trigonal BaSrHgSb2 (P3m1) / PET-OMAD-S (machine-learned potential) / V/N 34.3 Å^3/atom
InAlO3, sheet / HSEsol (remark: doubtful) / electron affinity (EA) 7.25 eV
trigonal ordered Ga0.5Al0.5N (P3m1), +1% biaxial strain in the (0001) plane / HSE06@PBE / calculated energy gap 4.01 eV
tetragonal ordered PbHf0.5Ti0.5O3 (P4/mmm), at 10 GPa / MACE-MPA-0 (machine-learned potential) / V/N 12.8 Å^3/atom
trigonal ZrSiC2 (P3m1) / MACE-MPA-0 (machine-learned potential) (remark: without LO-TO splitting) / highest phonon wavenumber at q = 0 (without LO–TO splitting) 703 cm⁻¹
monoclinic MnFe3B4 (Pm), +2% biaxial strain in the (001) plane, other dimensions held / DFT (LDA) / net spin moment 0.67 μB/atom
orthorhombic WO3 (Cmcm), +2.4% uniaxial strain along [001] / DFT (r2SCAN) (remark: doubtful) / orientationally averaged effective hole mass (harmonic average) 1.641 mₑ
monoclinic SnGe2O6 (C2/c), +1% biaxial strain in the (001) plane / DFT (r2SCAN) / lowest optical phonon frequency at Γ (imaginary shown as negative) 71.68 cm⁻¹
Zr2NbN3 (Fmmm) / PET-OMat-S (machine-learned potential) / V/N 11.8 Å^3/atom
Ti3NbO8 (P2/m), +1.5% biaxial strain in the (100) plane / DFT-PBE / V/N 11.1 Å^3/atom
PtPd (Fd-3m) / WC (remark: doubtful: it includes the strain energy of another functional's geometry) / E − E(R-3m ordering) 0.967 meV/atom
monoclinic LiNiP2O7 (C2), +0.8% biaxial strain in the (100) plane / HSEsol / largest local spin magnetic moment μ_spin 0.950 μ_B
NaCl, +2% uniaxial strain along [001] / DFT (LDA) / E_strain 1.645 meV/atom / uniaxial stress (tension positive) 1.223 GPa
monoclinic Cd6S2SeTe3 (Cm), -2% biaxial strain in the (001) plane / DFT (LDA) / orientationally averaged effective hole mass (harmonic average) 0.145 mₑ / E_strain 5.109 meV/atom / average in-plane stress (tensile positive) -1.349 GPa
tetragonal ordered MgSe0.8Te0.2 (I-4m2) / DFT-PBEsol (remark: without LO-TO splitting) / highest phonon wavenumber at q = 0 (without LO–TO splitting) 317 cm⁻¹
wurtzite MgTe, +2.4% uniaxial strain along [0001] / HSE06@PBE / calculated direct gap E_g,dir 3.004 eV [lab value: unstrained MgTe (β, wurtzite, P63mc): band gap = 3.49 eV (direct)]
sinoite (Si2N2O) / DFT (LDA) / maximum first-shell Si–neighbour separation r_max 1.726 Å
cubic CoAl3 (Pm-3m), +2.4% uniaxial strain along [111] / EAM (force field) (remark: without LO-TO splitting) / highest phonon wavenumber at q = 0 (without LO–TO splitting) 386 cm⁻¹
SrSnTi2O6 (I-42m) / hybrid DFT (HSE06) / calculated direct gap E_g,dir 2.425 eV
NiCu4 (C2/m), +0.5% biaxial strain in the (100) plane / DFT (LDA) / V/N 10.8 Å^3/atom
tetragonal Fe3Ni2 (P4/mmm), -1% biaxial strain in the (001) plane / PET-OMat-S (machine-learned potential) / E_strain 1.678 meV/atom / average in-plane stress (tensile positive) -2.455 GPa
Pb2TiSnO6 (Pmm2) / DFT-PBEsol / effective mass of electrons 0.36 mₑ
InN / DFT-PBE / formation energy 0.12 eV per atom [lab value: formation enthalpy = -21 kJ/mol (wurtzite, 298 K)]
tetragonal ordered CaZr0.5Ti0.5O3 (P4/mmm) / DFT-PBEsol / orientationally averaged effective hole mass (harmonic average) 1.480 mₑ
CdCaCl4, 2D sheet / DFT-PBE / valence band maximum below the vacuum level 8.07 eV
hexagonal NbW3Se8 (P-6m2), +1% biaxial strain in the (0001) plane / r2SCAN+rVV10 / mean density of states in a window of roughly ±0.4 eV centred on E_F 0.218 states/eV per atom / E_strain 3.010 meV/atom / average in-plane stress (tensile positive) 2.220 GPa
CuAlAsI, 2D sheet, +1.2% biaxial strain in its plane / PET-OMat-S (machine-learned potential) / E_strain 1.810 meV/atom / mean in-plane 2D stress (positive = tensile) 0.678 N/m
Li2TaAsO6 (R3) / MACE-MPA-0 (machine-learned potential) / V/N 10.0 Å^3/atom
B1 TiC / DFT-PBE / Poisson's ratio (Voigt–Reuss–Hill average) 0.211 / longitudinal sound velocity v_l (polycrystalline) 10.13 km/s / isotropic aggregate V_S 6.128 km/s / θ_D^el 931.9 K [lab value: Poisson's ratio = 0.19 (face centered cubic), longitudinal speed of sound = 10.03 km/s (298 K), transverse speed of sound = 6.1 km/s (ceramic, 96% dense, pulse-echo ultrasonic), Debye temperature = 940 K (from elastic constants, per gram-atom basis, average or preferred value)]
Fe3Mn6GeSi2 (P-3m1), -2.25% biaxial strain in the (0001) plane / WC / net spin moment 0.54 μB/atom
GaAl3P2As2 (Pm), +2.4% uniaxial strain along [001] / GFN1-xTB (tight binding) / V/N 22.0 Å^3/atom
MoSi2-type AlAu2 (I4/mmm), on the lattice of MnAu2 / DFT-PBE / mean density of states in a window of roughly ±0.2 eV centred on E_F 0.250 states/eV per atom / average band velocity magnitude at E_F 11.42 10⁵ m/s